When a neutral platinum monovacancy (VPt) in PtIn₅ (No. 140) (24-atom host supercell) is calculated with r²SCAN+SOC, the density of states within about 0.4 eV of the Fermi level is 0.322 states/eV per atom.

When a (0001) surface slab of dicobalt triselenide (~10 Å thick, outermost Co replaced by Fe) is calculated with PBEsol (remark: doubtful: the cells may differ in a second way, such as a distortion that only some of them made, so their differences needn't come from the stated change), the work function is 5.10 eV.

When an isolated sheet of In₂SeS (No. 31) (1L nanosheet) is calculated with r²SCAN+D3(BJ), the ionization energy is 6.41 eV.

We ran r²SCAN+D3(BJ) on Cu2ZrSe3 (P21/m) and found that its density is 5.879 g/cm³, its mean distance to the nearest neighbour is 2.466 Å, its lattice constant a is 6.941 Å, its lattice constant b is 3.772 Å, its lattice constant c is 9.987 Å and its β of the conventional cell is 100.4 °.

We ran r²SCAN on CaMn₄Al₈ (No. 71) (remark: not the ground state; doubtful) and found that its density of states within about 0.4 eV of the Fermi level is 0.649 states/eV per atom.

We ran r²SCAN on a (110) slab of In₂AlAs₃ (No. 20) (11.3 Å slab) and found that its ionization energy is 4.83 eV.

When an isolated sheet of silicon ditelluride (No. 14) (2-layer slab) is calculated with HSE06+D3, the mean distance to the nearest neighbour is 2.507 Å, the height between the outermost atoms is 10.63 Å and the mean spacing of the layers is 6.968 Å.

When HfZrIr₂Sn₂ (No. 31) is calculated with LDA (remark: doubtful: it includes the strain energy of another functional's geometry), the energy of formation is -0.56 eV/atom.

We ran HSE06 on a (100) slab of Sc₅Co (No. 12) (10.1 Å slab) and found that its work function is 3.17 eV.

When B₂NP (No. 31) is calculated with HSE06, the lattice constant a is 2.865 Å, the lattice constant b is 5.055 Å, the lattice constant c is 4.715 Å, the density is 3.239 g/cm³, the mean distance to the nearest neighbour is 1.671 Å and the shortest distance between two atoms is 1.570 Å.

When a lead-for-tin substitution (PbSn) in Pd₇Sn (No. 225) (1 out of 4) is calculated with revTPSS, the density of states within about 0.4 eV of the Fermi level is 1.137 states/eV per atom.

When an arsenic-for-sulfur substitution (AsS) (site 1 of 2) in GaSH (No. 1) (1 out of 8) is calculated with r²SCAN+D3(BJ), the substitution energy is 2.32 eV.